According to GGA-PBE, orthorhombic BAlNSb (Pmm2) has a density of states within about 0.2 eV of the Fermi level of 0.285 states/eV per atom.
According to GGA-PBE, monoclinic Fe2CoPd (P2/m) has a density of states within about 0.2 eV of the Fermi level of 0.970 states/eV per atom, a mean Fermi velocity of 2.761 10⁵ m/s, a spin polarisation near the Fermi level of -70.28 % and a largest spin moment on one atom of 2.727 μB.
At the LAK level, orthorhombic VSi (Pnma) shows a density of states within about 0.2 eV of the Fermi level of 0.722 states/eV per atom.
At the RPBE level, orthorhombic Ti2GeO (Cmmm) shows a density of states within about 0.2 eV of the Fermi level of 0.349 states/eV per atom and a mean Fermi velocity of 3.467 10⁵ m/s.
According to optB88-vdW, orthorhombic Sc3W3Bi2 (Amm2) (at 2 GPa) has a density of states within about 0.2 eV of the Fermi level of 0.939 states/eV per atom.
At the r²SCAN level, monoclinic ordered HfI1.5Br1.5 (Pm) (remark: doubtful) shows a density of states within about 0.2 eV of the Fermi level of 0.319 states/eV per atom.
At the r²SCAN level, trigonal As3Se2S (P-3m1) (at 15 GPa) shows a density of states within about 0.2 eV of the Fermi level of 0.422 states/eV per atom.
According to GGA-PBE, bcc Ag has a density of states within about 0.2 eV of the Fermi level of 0.283 states/eV per atom and a mean Fermi velocity of 13.78 10⁵ m/s.
According to RPBE, trigonal Hf2ZrC2N (P3m1) (+2.4% biaxial strain in the (0001) plane) has a density of states within about 0.2 eV of the Fermi level of 0.176 states/eV per atom.
According to MS2, tetragonal Co6PtPd (P4/mmm) has a density of states within about 0.2 eV of the Fermi level of 0.803 states/eV per atom, a spin polarisation near the Fermi level of -61.65 % and a largest spin moment on one atom of 1.931 μB.
According to GGA-PBEsol, CoB (Pnma) (-2.4% uniaxial strain along [100]) (remark: doubtful) has a density of states within about 0.2 eV of the Fermi level of 0.129 states/eV per atom.
At the GGA-PBE level, orthorhombic PdCo3 (Pmmm) shows a density of states within about 0.2 eV of the Fermi level of 0.997 states/eV per atom, a mean Fermi velocity of 2.996 10⁵ m/s, a spin polarisation near the Fermi level of -72.21 % and a largest spin moment on one atom of 1.816 μB.
At the GGA-PBE level, orthorhombic Bi3N5 (Imm2) (remark: doubtful) shows a density of states within about 0.2 eV of the Fermi level of 0.371 states/eV per atom.
According to GGA-PBEsol, cubic AuAgHg2 (Fm-3m) (on the lattice of AuAgGa2) has a density of states within about 0.2 eV of the Fermi level of 0.247 states/eV per atom and a mean Fermi velocity of 14.20 10⁵ m/s.
According to GGA-PBEsol, cubic PtVSi (F-43m) has a density of states within about 0.2 eV of the Fermi level of 0.850 states/eV per atom, a mean Fermi velocity of 3.533 10⁵ m/s, a spin polarisation near the Fermi level of 58.68 %, a shear modulus (Hill average) of 45.09 GPa, a Young's modulus (Hill average) of 124.9 GPa and an elastic constant C11 of 265.7 GPa.
According to GGA-PBE, trigonal PbGe7 (P3m1) has a density of states within about 0.2 eV of the Fermi level of 0.124 states/eV per atom.
At the r2SCAN+rVV10 level, tetragonal NbGeSb (P4/nmm) (+3% uniaxial strain along [110]) shows a density of states within about 0.2 eV of the Fermi level of 0.250 states/eV per atom.
At the rSCAN level, rhombohedral ordered GaP0.2Sb0.8 (R3m) (remark: doubtful) shows a density of states within about 0.2 eV of the Fermi level of 0.029 states/eV per atom.
At the GGA-PBE level, a sheet of CrSe2 shows a density of states within about 0.2 eV of the Fermi level of 0.780 states/eV per atom, a spin polarisation near the Fermi level of 85.31 % and a largest spin moment on one atom of 2.355 μB.
At the LDA level, stannite-type Cu2ZnGeTe4 (+1.6% biaxial strain in the (001) plane) (remark: doubtful) shows a density of states within about 0.2 eV of the Fermi level of 0.090 states/eV per atom.
At the GGA-PBE level, rhombohedral ZrTaCSi (R3m) (at 9 GPa) shows a density of states within about 0.2 eV of the Fermi level of 0.620 states/eV per atom and a mean Fermi velocity of 4.208 10⁵ m/s.
According to GGA-PBEsol, orthorhombic ZrMoPd6 (Pmm2) (on the lattice of ZrMoNi6) has a density of states within about 0.2 eV of the Fermi level of 0.533 states/eV per atom.
According to PBE+D3, Ga3AsSb2 (P3m1) (+3% biaxial strain in the (0001) plane) has a density of states within about 0.2 eV of the Fermi level of 0.058 states/eV per atom, an energy relative to the unstrained cell of 16.14 meV/atom and a mean in-plane stress, positive in tension of 3.138 GPa.
At the LDA level, hexagonal Ni3AgCuIn (P-6m2) (at 10 GPa) shows a density of states within about 0.2 eV of the Fermi level of 0.612 states/eV per atom.